First-principles data

crystal  space group  case  functional  remark  result
W$_{3}$NbS$_{8}$  #187  -  GFN1-xTB (tight binding)  doubtful: the average over energy may be far from the value at the Fermi level itself, and can even change the other way  average DOS within approximately ±0.4 eV of the Fermi level 0.263 states/eV per atom
V$_{2}$TiWO$_{8}$  #12  +4.5% uniaxial strain along [100]  LAK  -  average DOS within approximately ±0.4 eV of the Fermi level 0.345 states/eV per atom; spin polarisation in the vicinity of the Fermi level 89.57 %; largest on-site spin moment 1.633 μ_B